Y2RhIrGa (space group Imm2) | r²SCAN | permittivity at 633 nm (ε1) 0.83 | permittivity at 633 nm (ε2) 12
Y6PtSe4 (space group Cmcm) | r²SCAN | resistivity times mean free path along worst axis 50.8 ×10⁻¹⁶ Ω m²
RbLiSe (space group P4/nmm) | r2SCAN+rVV10 | distance to the next valence band 0.00 eV
Sc5Mg2Cu2In (space group P4/mbm) | r²SCAN | absorption of a small sphere in water (400 to 700 nm) 22 μm²/μm³ | absorption of a small sphere in water (700 to 1350 nm) 7.0 μm²/μm³
VWSi4 (space group C2/m) | r²SCAN | interband ε2 (3 eV) 17 | interband ε2 (5 eV) 24
KGaUBr6 (space group P-31c) | r2SCAN+U | electron density of states mass 16 m_e | effective density of conduction states at 300 K 1.6e+21 per cm³ | distance to the next conduction band of its spin 0.00 eV | distance to the conduction bottom of the other spin 0.98 eV | hole mass 5.3 m_e | hole density of states mass 4.8 m_e
Zr2PdZn6 (space group P-3m1) | r²SCAN | unscreened plasma energy of free electrons 3.45 eV | least unscreened plasma energy over polarisations 3.18 eV | lowest plasmon 13.60 eV | plasmonic quality −ε1/ε2 at 633 nm 0.29 | sunlight absorbed by an opaque piece 38 % | daylight through a 10 nm film 28 %
Y2CuSi3 (space group Fmmm) | r²SCAN | plasma frequency 3.06 eV | rms Fermi velocity 5.00 ×10⁵ m/s | resistivity times mean free path 28.3 ×10⁻¹⁶ Ω m² | lowest plasma frequency 2.95 eV | highest plasma frequency 3.24 eV | resistivity times mean free path along best axis 25.6 ×10⁻¹⁶ Ω m²